First-principles data

- amorphous SiO$_{2}$ surface bearing 4.1 OH groups per nm², reaction O-[C4H12NSi]* + Hf(MeCp)2Me(OMe) → O-Hf(MeCp)2(OMe)* + [C4H12NSi]Me (Hf(MeCp)2Me(OMe) = methoxo(methyl)bis(methylcyclopentadienyl)hafnium) at a full inhibitor layer of bis(dimethylamino)dimethylsilane (bound by SiMe2(NMe2)2 + H* → SiC4H12N* + C2H7N; 2.1 per nm²), 1.45 nm² cell, gas at 10 Pa: transition-state theory on optB88-vdW//r2SCAN+rVV10 (remark: not checked against measurements; a higher saddle may lie on the way; an unconfirmed saddle; one patch of a glass that a learned potential made; the slab has a lower form; with estimated vibrations) log10 of the site-normalized net reaction rate in s⁻¹ at 150 °C, with competing channels neglected -22.5, log10 of the site-normalized net reaction rate in s⁻¹ at 250 °C, with competing channels neglected -18.6, log10 of the site-normalized net reaction rate in s⁻¹ at 350 °C, with competing channels neglected -15.9
- rhombohedral BaTiO$_{3}$, Ga-for-Ba substitution (GaBa): HSE06 (remark: this method missed its lab check) highest stable charge q 1 e, lower end of the stable charge-state range -1 e
- the gas-phase dissociative electron attachment e⁻ + RuF3(OH) → RuF3⁻ + OH: r2SCAN-D4//ωB97X-D3(BJ) (remark: not checked against measurements; a ground state's spin is unsure) 0 K thermochemical threshold energy 0.46 eV
- HfZrO4 (P21), interstitial Al, an ordered alloy: HSE06 (remark: a lower state may be missing; a charge may not be stable; the host's gap may be too narrow; this method missed its lab check) (0/1-) charge transition level above the VBM 4.91 eV, (0/1-) charge transition level below the CBM 0.84 eV
- gas-phase ion-pair formation e⁻ + Al(MeCp)Me2 → AlMe2⁺ + MeCp⁻ + e⁻: ωB97M-V//ωB97X-D3(BJ) (remark: not checked against measurements) 0 K thermochemical threshold energy 7.86 eV
- single Co adatom on the Ru(0001) surface, unreacted with the surface: r2SCAN+rVV10 (remark: this method missed its lab check) energy gain on adsorption of an isolated atom, E(slab) + E(free atom) − E(adatom/slab) 4.03 eV
- amorphous In-Ga-Zn oxide (In:Ga:Zn = 2:3:1), Zn atom (bonded to 4 O; 3.27 Å from the defect) at an O vacancy holding two H (charge +2; as one H on metal and a hydroxyl; the missing O was bonded to 1 In and 2 Ga; nearest metals Ga at 2.0 Å, In at 2.0 Å, Ga at 2.5 Å, Zn at 3.5 Å and Ga at 3.5 Å): LAK on r2SCAN geometries (remark: such values missed their lab check; a learned potential made the glass) ⁶⁷Zn quadrupole coupling constant (C_Q) 15.2 MHz
- gaseous Se(NCO)2, name: bis(isocyanato)selenium: ωB97M-V without VV10//ωB97X-D3(BJ) (remark: not checked against measurements) average static electronic dipole polarizability 10.4 Å^3
- gaseous YO, name: yttrium monoxide: ωB97M-V//ωB97X-D3(BJ) proportion of Y 5s character in the extra electron's orbital in the optimised anion structure 82 %, share of the attached electron's orbital in the relaxed anion not accounted for by the isolated atoms' occupied shells 14 %, r.m.s. radius of the attached electron's orbital in the geometry-optimised anion 2.7 Å
- the aqueous cleavage of the Si-O bond of Si(OH)3-OB(OH)3⁻ (a cluster model of borosilicate glass) by HF with H3O⁺, 3 further explicit waters, etchant at 1 mol/L, its parts already together, associative path: r2SCAN-D4/SMD//B3LYP-D4 (remark: this method missed its lab check; the change with temperature is unreliable) log₁₀(k$_{TST}$/s⁻¹) per bond (80 °C, [preassociated etchant] = 1 M) 5.5
- Si$_{4}$O$_{5}$N$_{2}$ in non-crystalline form, one H2 molecule, at one cell's lowest site, centred 2.76 Å from the nearest atom of the undisturbed glass, closest contact H to O 2.45 Å: rev-vdW-DF2 on r2SCAN+rVV10 geometries (remark: not checked against measurements; a learned potential made the glass) E$_{sol}$ (vs. free gas, < 0 if bound) -0.11 eV
- bare (110) face of tungsten, reaction HfCp(NMe2)3 → C11H22HfN3* + H* (by C-H scission; HfCp(NMe2)3 = (cyclopentadienyl)tris(dimethylamido)hafnium) at a full inhibitor layer of pyridine (bound by pyridine → C5H4N* + ½ H2; 4.7 per nm²), 1.48 nm² cell: r2SCAN+rVV10 transition-state Bader charge of the reacting W atom 0.11 e, transition-state Bader charge of the reacting C atom 0.50 e, transition-state Bader charge of the reacting H atom -0.29 e
- parallel bilayer InSe with AbbA BccB stacking, at +1% biaxial strain, sites lettered from the bottom, anions in capitals: HSE06 on r2SCAN+rVV10 geometries (remark: not checked against measurements) energy of the top of the valence band measured from the vacuum level on the upper side, at 0.15 of the distance from Γ to K -6.097 eV, layer 1 contribution to the VBM (layers counted from the bottom) 51 %, layer 2 contribution to the VBM (layers counted from the bottom) 49 %, E$_{C}$(Γ) − E$_{vac}$,top -4.416 eV, contribution of layer 1 from the bottom to the conduction band minimum 48 %, contribution of layer 2 from the bottom to the conduction band minimum 52 %
- an isolated pair of neutral F and Ne atoms, lowest electronic state found, relative to the separate atoms: scalar-relativistic LDA (remark: not checked against measurements) two-body interaction energy at 2.2 Å separation -0.110 eV, two-body interaction energy at 2.4 Å separation -0.081 eV
- the aqueous cleavage of the Ge-Si bond of GeH2(OH)-SiH3 (a cluster model of SiGe) by water, 3 further explicit waters, in pure water, direct path with no adduct: PBE0-D3(BJ)/SMD//B3LYP-D4 (remark: this method missed its lab check) ΔG$_{RC}$ relative to isolated reactants (T = 25 °C) 8.0 kJ/mol, Gibbs free energy of the first transition state (Ge–O formation, Ge–Si cleavage and H transfer) relative to the separated reactants at 25 °C 162.2 kJ/mol, ΔG(INT) relative to isolated reactants (bond cleaved, new group on central atom, T = 25 °C) 142.1 kJ/mol, Gibbs energy ΔG of the post-reactive complex relative to the reactants at infinite separation (25 °C) 3.7 kJ/mol
- adsorbed C$_{2}$H$_{6}$ on Si-terminated NbSi$_{2}$(10$\bar{1}$2): rev-vdW-DF2 (remark: this method missed its lab check on binding energies) harmonic Gibbs free energy of adsorption at 10 Pa and 200 °C 0.72 eV, harmonic Gibbs free energy of adsorption at 10 Pa and 300 °C 0.90 eV, harmonic Gibbs free energy of adsorption at 10 Pa and 400 °C 1.08 eV
- hexagonal VB$_{2}$: r2SCAN (remark: not checked against measurements) squared Drude plasma frequency (ħω_p)² along a 33.7 eV², (ħω_p,c)² 46.6 eV²
- interstitial O near the interface of amorphous SiO2 on amorphous InGaZnO4, 1.1 Å into the amorphous InGaZnO4 from interface 2, bonded to 3 In at charge +2, bonded to 1 Ga + 2 Zn at charge -2, Fermi level at the VBM of amorphous InGaZnO4, against O2 molecules: r2SCAN (remark: one site in one model; the defect moves or rebonds away from this site; not checked against measurements) E$_{f}$ (q = +1) 0.38 eV, E$_{f}$ (q = 0) 0.66 eV
- an O vacancy near the interface of amorphous HfO2 on amorphous InGaZn4O7, 5.5 Å into the amorphous HfO2 from interface 2, total charge +1, reaction: H in the O vacancy → the vacancy + H on a nearby anion: r2SCAN (remark: one path at one site in one model; may include a change elsewhere in the stack; only H's modes are counted; not checked against measurements) forward-barrier shift from zero-point motion with hydrogen -0.044 eV, forward-barrier shift from zero-point motion with deuterium -0.031 eV, ZPE correction to the reverse activation energy (H) -0.146 eV, zero-point correction to the reverse barrier with deuterium -0.104 eV, zero-point vibrational energy (ZPVE) correction to the energy of reaction, with H 0.103 eV, zero-point energy correction to the reaction energy, with deuterium 0.073 eV
- Ru_i in amorphous HfAl$_{2}$O$_{5}$, charge +3, mean over cells' lowest sites: r2SCAN (remark: a learned potential made the glass) Bader partial charge of ruthenium 1.40 e, total magnetisation 2 μ_B
- saddle-point configuration for an inward N hop at the Ir(100) surface, 1.7 N atoms/nm², between its most stable site on the surface and that up to 2.15 Å deep: rev-vdW-DF2 (remark: the real surface reconstructs, unlike this one) Δz of N from the topmost clean-surface atoms (positive outward) -0.30 Å, distance from the nitrogen atom to its nearest iridium neighbor 1.94 Å, net charge on nitrogen (Bader partitioning) -0.79 e
- H atom transfer from adsorbed CH$_{3}$NCH to the Si-terminated NiSi$_{2}$(111) surface, leaving CH$_{2}$NCH*: harmonic transition-state theory on RPBE//rev-vdW-DF2 (remark: the surface itself rearranges) log10(k$_{rev}$/s⁻¹) at 300 °C, per site at unit coverages 7.2
- one HF molecule on free-standing graphene with a divacancy: HSE06-D3(BJ) on r2SCAN+rVV10 geometries (remark: r2SCAN+rVV10 missed its lab check on the few such cases measured; the molecule can also react with the sheet) energy of the physisorbed state relative to the separated adsorbate and surface -0.155 eV
- MoOCl4 adsorbed on Mo/Si-terminated tetragonal MoSi2(110): rev-vdW-DF2 minimum adsorbate–surface Mo–Si distance 2.55 Å, shortest Mo(adsorbate)–Mo(surface) bond length 2.93 Å, minimum adsorbate–surface Cl–Mo distance 2.46 Å, minimum adsorbate–surface Cl–Si distance 2.72 Å, minimum adsorbate–surface O–Mo distance 2.03 Å, longest Mo-Cl bond length in the adsorbate 2.56 Å
- OH/H$_{2}$O-terminated GaN(0001) (3:1, one ligand on every top Ga) after OH-to-Cl exchange at 2.9 sites/nm², reaction OH(surface) + HCl(g) → Cl(surface) + H2O(g), 1.05 nm² cell: HSE06//r2SCAN+rVV10 (remark: not checked against measurements; the polar slab has an unscreened field; the starting surface has a lower form) average ΔE of reaction over the coverage range from zero to the present coverage -0.53 eV, mean energy of reaction for raising the coverage from 1.0 per nm² to this value -0.49 eV
- restructured amorphous InGaZnO$_{4}$ surface bearing OH groups following uptake of 6.9 HCl per nm², 1.16 nm² cell: r2SCAN+rVV10 (remark: a rebuilt layer, which a real surface needn't reach; one patch of a glass that a learned potential made) mean Bader charge before the modification, lifted surface Zn bonded to 2 Cl of the added atoms 1.34 e, post-modification mean Bader charge, lifted surface Zn bonded to 2 added Cl 1.29 e, average length on the unmodified surface of the back bonds to O that stay intact, for surface Zn later lifted and bonded to 2 added Cl 1.937 Å, d$_{avg}$ of uncleaved zinc–oxygen back bonds once the surface is modified (lifted surface Zn carrying 2 added Cl) 1.909 Å
- dissociation step *Mo(C$_{6}$H$_{6}$)(CO) → *Mo(C$_{6}$H$_{6}$) + *CO on O/Mo(110) with 8.0 O atoms per nm² already on the surface, 1.12 nm² cell: optB88-vdW//rev-vdW-DF2 (remark: the same calculation in rev-vdW-DF2 missed its lab check on clean surfaces' barriers; the layer rearranges into a higher form than its reference, and a lower one may exist; the barrier may be too high, as the path starts above the reactants' lowest state) forward barrier E$_{a}$,fwd, referenced to the adsorbed reactant 0.99 eV
- alpha-Ge: HSE06 (partly with r2SCAN force constants) + Boltzmann transport (3- and 4-phonon and isotope scattering) (remark: only informally compared with measurements) lattice thermal conductivity (LTC) at T = 200 K 104 W/m-K, lattice thermal conductivity (LTC) at T = 300 K 66.5 W/m-K, lattice thermal conductivity (LTC) at T = 400 K 48.5 W/m-K, lattice thermal conductivity (LTC) at T = 600 K 30.9 W/m-K; vs experimental value: thermal conductivity = 60 W/(m K) (bulk)
- wurtzite ZnO, N-for-O substitution (NO), charge 0, spin 1/2, about Cs symmetry, nucleus: Zn with 3 O at 1.96 to 1.98 Å and 1 N at 2.01 Å, 2.01 Å from the atom with the most spin: PBEsol on HSE06 geometries (remark: its structure isn't quite that of the measured centre; the isotropic part lacks core polarization) a$_{iso}$(⁶⁷Zn) -5.42 MHz, Zn-67 anisotropic HFCC A$_{dip}$ (A∥ = A$_{iso}$ + 2A_dip) 5.36 MHz
- oxidation of the Ge–Si bond in Ge(OSiH$_{3}$)$_{3}$-SiH$_{3}$ (a cluster model of native-oxide-covered SiGe) by aqueous H$_{2}$O$_{2}$, 3 further explicit waters, etchant at 1 mol/L, multistep oxidation: LC-ωPBE-D3(BJ)/SMD//B3LYP-D4 (remark: this method missed its lab check; in ωB97M-V/SMD it lies below a neighboring minimum, so is no barrier from that side) Gibbs free energy of the first transition state (Si-O bond formation and H transfer) relative to the separated reactants at 25 °C 67.2 kJ/mol
- the gas-phase abstraction TaI5 + CH3 → TaI4 + CH3I: PW6B95-D3(BJ)//ωB97X-D3(BJ) (remark: the same calculation in ωB97M-V missed its lab check on transition metals' reaction enthalpies; strong spin-orbit coupling is left out) 298 K reaction enthalpy -50.9 kJ/mol
- rutile TiO2 with 2 Y for Ti and 1 O vacancy in 16 formula units, lowest arrangement found, stress-free, space group P1, the ideal rutile cell's axes a ≤ b, single domain at 0 K and fixed strain: PBEsol (remark: the same calculation in r2SCAN+rVV10 missed its lab check; the rutile cell is partly reconstructed; the rutile cell can't hold a distortion that may lower it; the cell is polar, so this may be a frozen ferroelectric's response; undoped rutile TiO2 comes out much too soft) Tr(ε$_{static}$)/3 86.0, static ε$_{r}$ (E ∥ a) 68.0, static dielectric constant along b 62.0, static relative permittivity along the c axis 128